{"formula": "free-standing HfO2 slab (parent phase: tetragonal P42/nmc, orientation: (101), cation layers: 5)", "case": "reference cell for hkl: 3.6 × 3.6 × 5.2 Å, adsorbate loading per face: 1 H2O per 45 Å²", "xc": "LDA on r²SCAN+rVV10 geometries", "remark": "not checked against measurements", "energy relative to the bulk monoclinic (P21/c) phase and free H2O at 0 K [meV per cation]": 316.6, "energy of the crystal that it was cut from relative to the bulk monoclinic (P21/c) phase [meV per cation]": 114.6}
{"formula": "freestanding (-111)-oriented monoclinic ZrO2 (P21/c) thin film with a thickness of 2 cation layers", "case": "each surface carrying 4 added H2O per 44 Å²", "xc": "r²SCAN+rVV10", "remark": "not checked against measurements", "energy relative to the bulk monoclinic (P21/c) phase and free H2O at 0 K [meV per cation]": -275.2}
{"formula": "free-standing Hf0.5Zr0.5O2 slab (parent phase: tetragonal P42/nmc, orientation: (112), cation layers: 8)", "case": "indexed with a = 3.6 Å, b = 3.6 Å, c = 5.2 Å, alternating Hf/Zr layers, coverage of 3 H2O per 37 Å² surface cell on each side", "xc": "r²SCAN on r²SCAN+rVV10 geometries", "remark": "not checked against measurements; it may have no barrier to the lower form; only metastable", "energy relative to the bulk monoclinic (P21/c) phase and free H2O at 0 K [meV per cation]": 19.3}